DFT results

ordered Mg0.25Zn0.75S0.25Se0.75 in P3m1, No. 156 by SCAN+rVV10 => average volume per atom 22.4 Å³ per atom